First-principles data

We ran DFT (r2SCAN) on Mn$_{8}$Os$_{2}$SiGe (space group C2/m) and found that its average distance from Ge to its 12 nearest neighbors is 2.688 angstrom and its average distance from Si to its 12 nearest neighbors is 2.672 angstrom.